Computed values

Calculations on TaReS2Te2 (Imm2) with DFT-PBEsol yield a density of states within about 0.4 eV of the Fermi level of 0.484 states/eV per atom. With DFT-r2SCAN, we obtain for the (101) CuAl2-type AgIn<sub>2</sub> surface (8.9 Å thick film) a surface energy of 0.5 J/m². With DFT (LDA), we obtain for a 2D sheet of ScGe<sub>2</sub>SbSe<sub>5</sub> (P3m1, trigonal) (2-layer) (remark: doubtful) a work function of 4.3 eV. With DFT-PBEsol, we obtain for the (100) PdSeS surface (Pca2<sub>1</sub>, orthorhombic) (8.5 Å thick film) a surface energy of 0.7 J/m².